Computed values

r2SCAN+rVV10 gives the reaction [CH3O]* + Ru(EtCp)2 → EtCp* + [CH3O]Ru(EtCp) (Ru(EtCp)2 = bis(ethylcyclopentadienyl)ruthenium) at a full inhibitor layer of trimethoxy(propyl)silane (bound by Si(nPr)(OMe)3 → SiC5H13O2* + CH3O*; 1.7 per nm²), less one molecule per cell, on bare TiN(100) slab (1.78 nm² cell) (remark: not checked against measurements) a ΔE, separated reactants → separated products of 2.49 eV.
r2SCAN+rVV10 gives charge-compensated Al-doped tetragonal Hf₀.₅Zr₀.₅O₂ (P42/nmc) with Al on 6.25% of cation sites and vacancies on 1.56% of O sites (clamped to the polar phase's (111) plane at +3% biaxial strain, in its own lowest orientation, one quasi-random Hf15Zr15Al2O63 cell) (remark: the tetragonal cell is distorted, and is tetragonal only on average) an average Born effective charge of Al of 3.20 e, an average Born effective charge of Hf of 5.14 e, an average Born effective charge of Zr of 5.30 e and an average Born effective charge of O of -2.59 e.
HISS + one-dimensional multiphonon theory with HSE06 coupling gives Tc on Ga's site in monoclinic Ga2O3 (on the Ga site with 6 O neighbours at a mean 2.00 Å, net spin 2 μB at charge +2 and 3 μB at charge +1) (remark: the carrier changes its orbital on the way; the host also self-traps holes; from an extrapolated curve; the repulsion is overstated; such values missed their lab check badly, and real capture can be far faster) a σp (direct multiphonon, 300 K, q = +1) of 1.7e-20 cm².
HSE06 on r2SCAN geometries predicts that an O atom (bonded to 1 In and 3 Zn; 2.79 Å from the defect) at an O vacancy holding one H (charge +1; as H on metal; the missing O was bonded to 3 Ga and 1 Zn; nearest metals Ga at 2.1 Å, Zn at 2.2 Å, Ga at 2.4 Å, Ga at 2.5 Å and Ga at 3.1 Å) in amorphous InGaZnO4 of low density (5.53 g/cm³) (remark: such values missed their lab check; a learned potential made the glass; the structure isn't a minimum in HSE06) has an electric quadrupole coupling constant C_Q of the O-17 nucleus of -2.23 MHz.
ωB97M-V//ωB97X-D3(BJ) gives the gas-phase dissociative ionization e⁻ + SiH2(iBu) → SiH(iBu)⁺ + H + 2 e⁻ (remark: not checked against measurements) a thermodynamic energy threshold E_thr at 0 K of 10.54 eV.
harmonic transition-state theory on optB88-vdW//rev-vdW-DF2 gives the reaction Ru(acac)2(CO)2* → Ru(CH3C(O)CHC(CH2)O)(acac)(CO)2* + H* on Ru(0001) precovered with 5.0 H per nm² (1.59 nm² cell, acac: acetylacetonate) (remark: the same calculation in rev-vdW-DF2 missed its lab check on clean surfaces' barriers; the search may have missed a lower arrangement of the layer; may be too fast, as any rise to the separated fragments isn't counted) a log10 kf(200 °C) in s⁻¹ of 12.7, a log10 kf(300 °C) in s⁻¹ of 12.7 and a log10 kf(400 °C) in s⁻¹ of 12.7.
r2SCAN on r2SCAN+rVV10 geometries predicts that one NH3 molecule in amorphous carbon-doped silicon oxide (SiCOH) with a methyl/Si molar ratio of unity (represented by Si₂₂C₂₂O₃₃H₆₆) (at one cell's bottleneck, centred 1.51 Å from the nearest atom of the undisturbed glass, closest contact H to H 2.10 Å) (remark: not checked against measurements; the glass is a bond-switching model; one of the path's saddles is unconfirmed, so the barrier may be too low) has an ETS − E_gas for permeation (TS: highest point of the easiest path through the glass, gas: free-gas reference state) of 0.13 eV and an ETS − E_min for diffusion (TS: highest point of the easiest path through the glass, min: lowest-energy site) of 0.33 eV.
rev-vdW-DF2 predicts that the surface reaction CH₂CHC_ads → CHCHC_ads + H_ads on CoSi(100), Co/Si termination (remark: not checked against measurements) has an energy of reaction with all species adsorbed separately of 0.28 eV.
GGA-PBEsol predicts that P solute atom at the [11̄0]-axis Σ3 symmetric tilt CSL boundary on the (111) plane of bcc Mo (one solute atom per 0.69 nm²) (remark: the same calculation in r2SCAN missed its lab check) has an E_seg,min (from a bulk Mo substitutional site, negative if bound) of -1.58 eV.
RPBE at r2SCAN's lattice gives a defect pair of a Hf dopant on an Al site and an O self-interstitial (Hf_Al–Oᵢ) in corundum (Al₂O₃) (charge +1, C1 symmetry) an oxygen–oxygen bond distance in the defect centre of 1.431 Å.
r2SCAN+rVV10//rev-vdW-DF2 predicts that the reaction (Cp)* → cyclo[CCHCHCHCH]* + H* on Rh(111) precovered with 3.0 I per nm² (1.01 nm² cell) (remark: the same calculation in rev-vdW-DF2 missed its lab check on clean surfaces' barriers; the slab's lower magnetic state isn't used) has an activation energy from the adsorbed reactant of 1.21 eV, a transition-state energy relative to the separately adsorbed products of 0.55 eV and an ETS(covered) − ETS(clean), both relative to the gas phase of 0.23 eV.
r2SCAN-D4//ωB97X-D3(BJ) gives the gas-phase dissociative ionization e⁻ + HMe-amd → CH3NCCH3 + NHMe⁺ (rearranged) + 2 e⁻ (parent molecule: N,N'-dimethylacetamidine) a thermodynamic energy threshold E_thr at 0 K of 9.83 eV.